HSE06+D3 predicts that NaMo2O4F5 (space group Ama2) has a calculated smallest direct band-gap energy Eg,dir of 5.42 eV, a calculated Eg (with SOC) of 4.48 eV, a theoretical density of 3.65 g/cc and an energy relative to the most stable decomposition products of 25 meV per atom.

DFT-HSE06 gives YB3O6 (yttrium metaborate) (space group Ibam) a calculated smallest direct band-gap energy Eg,dir of 7.20 eV.